DFT results

Formula & System & Functional & Largest on-site spin moment [μ_B] \\
\hline
VTe$_2$ & atomically thin sheet, bilayer, 180° twist, Te on top of V & DFT-PBE & 0.942 \\